Calculated properties

- Cs₃GaTe₃ (space group P6₃/m): r²SCAN net magnetic moment 0.00 μB per atom
- Mg₂CdAs₂ (space group P3m1): HSE06 computed band gap 0.94 eV